Computed values

DFT-r2SCAN run on CuNbO3 (C2/m) finished: ΔE_f = -2.14 eV per atom
r2SCAN with HSE06 band edges run on disilicon dinitride oxide (Cmc21), vanadium at the Si position, in the growth limit that most favours this defect finished: formation energy with the Fermi level at midgap = 1.97 eV